With DFT (r2SCAN), we obtain for triclinic Zn16Zr15TiN32 in P1 a volume of 13.3 Å³/atom.